Computed values

vdW-DF gives La4Hf2O (space group I4/mmm) a calculated band gap of 0.00 eV. HSEsol predicts that Fe3CoPd2Ni6 (space group P4mm) (+0.5% biaxial strain in the (110) plane) has a net moment of 1.45 μB per atom. HSE06 gives K2CdSnI6 (space group R3) (-1% biaxial strain in the (0001) plane) a calculated smallest direct gap of 2.360 eV, a hole mass (harmonic mean over directions) of 0.712 m_e, an energy relative to the unstrained cell of 0.737 meV/atom and a mean in-plane stress, positive in tension of -0.266 GPa. PBEsol+SOC predicts that Sr2CoGe (space group R3m) (-1% uniaxial strain along [0001]) has a density of states within about 0.2 eV of the Fermi level of 1.035 states/eV per atom, an energy relative to the unstrained cell of 0.365 meV/atom and a uniaxial stress, positive in tension of -0.377 GPa. PBEsol+SOC gives UIr3B2 (space group P6/mmm) (+1% uniaxial strain along [0001]) a net moment of 0.26 μB per atom. PBEsol predicts that Ca2Ni6SnC (space group R-3m) (+1.2% biaxial strain in the (0001) plane) has an energy relative to the unstrained cell of 2.247 meV/atom and a mean in-plane stress, positive in tension of 1.909 GPa. WC predicts that Ni2Fe2Co2Pd (space group Cm) (R3m order with 0% unlike pairs) has a net moment of 1.46 μB per atom. HSE06 gives CdAuF5 (space group P-1) a mean electron mass of 1.74 electron masses. HSE06 gives CaZnSi (space group P63/mmc) (-2.25% biaxial strain in the (0001) plane, other dimensions held) a calculated band gap of 0.00 eV. PBEsol gives Ni3In (space group Pm-3m) a density of states within about 0.2 eV of the Fermi level of 1.036 states/eV per atom, a mean Fermi velocity of 2.311 10⁵ m/s, a spin polarisation near the Fermi level of -46.15 % and a largest spin moment on one atom of 0.256 μB. PBEsol gives FeCuGa2 (space group P4/mmm) (-1.2% uniaxial strain along [001]) a mean transverse strain of 0.508 %. SCAN gives Ru2Co3Rh (space group Pmm2) (remark: doubtful: it includes the strain energy of another functional's geometry) an energy of formation of 0.07 eV per atom. HSE06 predicts that TiTaWCo (space group F-43m) has a volume of 14.9 Å³ per atom. PBEsol predicts that Pb3CdTe4 (space group R-3m) (-2.4% biaxial strain in the (0001) plane) has a volume of 31.0 Å³ per atom. optB86b-vdW predicts that pyrochlore bismuth iridate (remark: doubtful: it includes the strain energy of another functional's geometry) has an energy of formation of -1.22 eV per atom. HSE06 gives TiAg (space group R-3m) a density of states within about 0.2 eV of the Fermi level of 1.099 states/eV per atom, a mean Fermi velocity of 3.797 10⁵ m/s and an energy relative to the P4/mmm structure of 55.77 meV/atom. PBEsol predicts that lead(II) telluride (PbTe) (space group Fm-3m) (on the lattice of InTe) has a mean distance to the nearest neighbour of 3.080 Å and a mean distance from the Pb site to its 6 nearest neighbours of 3.080 Å. LDA gives CFN (space group I4mm) (at 2 GPa) a calculated band gap of 5.70 eV. r2SCAN predicts that CuZnTe2 (space group P3m1) has an energy of formation of -0.28 eV per atom. PBEsol predicts that Tl4MnSnF12 (space group R-3m) (at 8 GPa) has a change in volume of -18.35 %. MACE-MPA-0 (machine-learned potential) predicts that Ru2Ni (space group Cmcm) has a volume of 13.1 Å³ per atom. optB88-vdW gives TlNiScF6 (space group P312) a largest spin moment on one atom of 1.679 μB. PBEsol predicts that Hf2MoCd (space group P4/mmm) (on the lattice of Hf2MoIn) has a density of states within about 0.2 eV of the Fermi level of 0.757 states/eV per atom, a mean Fermi velocity of 3.778 10⁵ m/s, a shear modulus (Hill average) of 47.89 GPa, a Young's modulus (Hill average) of 127.1 GPa, an elastic constant C11 of 206.3 GPa and an elastic constant C12 of 101.0 GPa. r2SCAN predicts that HfPd4In3 (space group R-3m) has a reflectance at 589 nm of 50.62 %, a refractive index at 589 nm of 2.833, an extinction coefficient at 589 nm of 2.873, a refractive index at 193 nm of 1.707 and an extinction coefficient at 193 nm of 2.190.